Computed values

* MgAg<sub>3</sub>, film with its surfaces parallel to the (0001) planes, thickness ≈ 7 Å, Cd substituted for the outermost Ag: DFT-r2SCAN computed band gap 0.00 eV
* YCuZnAl<sub>2</sub> in I4mm, neutral Zn vacancy, supercell size: 25 atoms: DFT-r2SCAN average outward relaxation of the first-neighbor shell around the defect -0.094 angstrom, maximum host-atom displacement Δr<sub>max</sub> 0.134 angstrom
* germanium nitride (Ge<sub>3</sub>N<sub>4</sub>) in I-43d: PET-MAD-S 1.6 (machine-learned potential) ΔH<sub>f</sub> -0.13 eV per atom; vs observed: Ge3N4 (phase not stated): formation enthalpy = -63 kJ/mol
* Rb<sub>2</sub>MgZn<sub>2</sub>Se<sub>4</sub> (010) surface in C2/m, 8.0 Å thick film: r2SCAN+rVV10 VBM depth below vacuum 4.50 eV